## YGaIn$_{2}$N$_{4}$ [No. 6], +1% uniaxial strain along [001]
LDA results
hole mass (harmonic mean over directions): 1.875 m_e

## YLi2B2C [I4/mmm]
LAK results
density of states within about 0.2 eV of the Fermi level: 0.274 states/eV per atom

## ZnPbS$_{2}$ [No. 156]
HSE06@PBE results
computed smallest direct gap: 2.320 eV

## InScN$_{2}$ [No. 12], -0.8% uniaxial strain along [001]
LDA results
mean electron mass: 0.16 m_e

## Sc$_{2}$Se$_{3}$ [No. 62], -2% biaxial strain in the (100) plane
PBE results
computed smallest direct gap: 0.145 eV
observed: unstrained Sc2Se3 (Fddd): band gap = 2.13 eV

## Ga$_{3}$Pt$_{2}$ [No. 164], on the lattice of Pt2Al3
PBE results
density of states within about 0.2 eV of the Fermi level: 0.228 states/eV per atom

## Ni$_{6}$FeMn [No. 123]
WC results
net moment: 1.2 μB/atom

## PbSiGe2 [P3m1], +2% biaxial strain in the (0001) plane
PBEsol results
lattice constant a: 4.224 Å
lattice constant c: 13.81 Å
density: 5.924 g/cm³
mean distance to the nearest neighbour: 2.516 Å
shortest distance from Si to its first shell of neighbours: 2.403 Å
longest distance from Si to its first shell of neighbours: 2.684 Å